First-principles data

crystal	symmetry	theory	mean atomic volume [Å3/atom]
LuInI6	C2	rev-vdW-DF2	40